Computed values

When a phosphorus–vacancy defect pair (P_Si–V_Si) in HfSiO₄ (hafnium silicate) in I4₁/amd (charge 0, C1 symmetry) is calculated with HSE06 at r2SCAN's lattice, the average distance between the defect P atom and 4 neighboring O atoms is 1.538 Å and the O–O bond length at the defect is 1.303 Å.

When a phosphorus–vacancy defect pair (P_Si–V_Si) in zircon-type ZrSiO₄ (charge -3, Cs symmetry) is calculated with RPBE at r2SCAN's lattice, the average distance between the defect P atom and 4 neighboring O atoms is 1.546 Å.